First-principles data

Q: What does ωB97X-D3(BJ) give for gaseous MgClBr (name: bromochloromagnesium)?
A: The zero-point energy is 0.066 eV.

Task: estimate the ωB97X-D3(BJ) result for gaseous IrOF3 (name: trifluorooxoiridium).
Answer: zero-point energy 0.270 eV, lowest harmonic wavenumber 64 cm-1 and highest harmonic wavenumber 1135 cm-1